DFT results

RPBE predicts that CaCu2Ge2 in I4/mmm (remark: not checked against measurements) has a Fermi surface area summed over both spins of 23.9 Å⁻², a mean Fermi velocity of 8.74 ×10⁵ m/s and a density of states at the Fermi level of 0.320 states/(eV atom).
TASK gives theta-CuGa2 in P4/mmm (remark: not checked against measurements) a Fermi surface area summed over both spins of 29.5 Å⁻², a mean Fermi velocity of 13.5 ×10⁵ m/s and a density of states at the Fermi level of 0.215 states/(eV atom).
RPBE predicts that orthorhombic Ti3B4 in Immm (remark: not checked against measurements) has a Fermi surface area summed over both spins of 21.7 Å⁻², a mean Fermi velocity of 4.34 ×10⁵ m/s and a density of states at the Fermi level of 0.333 states/(eV atom).
TASK gives Heusler AgAuZn2 (remark: not checked against measurements) a Fermi surface area summed over both spins of 35.6 Å⁻², a mean Fermi velocity of 16.0 ×10⁵ m/s and a density of states at the Fermi level of 0.216 states/(eV atom).
hybrid DFT (HSE06) predicts that hexagonal LaCu2 in P6/mmm (remark: not checked against measurements) has a Fermi surface area summed over both spins of 26.6 Å⁻², a mean Fermi velocity of 7.31 ×10⁵ m/s and a density of states at the Fermi level of 0.490 states/(eV atom).
LAK predicts that tetragonal ScCu2Si2 in I4/mmm (remark: not checked against measurements) has a Fermi surface area summed over both spins of 16.6 Å⁻², a mean Fermi velocity of 7.87 ×10⁵ m/s and a density of states at the Fermi level of 0.197 states/(eV atom).
DFT (PBEsol) predicts that cubic elemental silver in Fm-3m (remark: not checked against measurements) has a Fermi surface area summed over both spins of 36.6 Å⁻², a mean Fermi velocity of 14.4 ×10⁵ m/s and a density of states at the Fermi level of 0.263 states/(eV atom).
TASK gives γ-TiCu in P4/nmm (remark: not checked against measurements) a Fermi surface area summed over both spins of 26.2 Å⁻², a mean Fermi velocity of 4.55 ×10⁵ m/s and a density of states at the Fermi level of 0.542 states/(eV atom).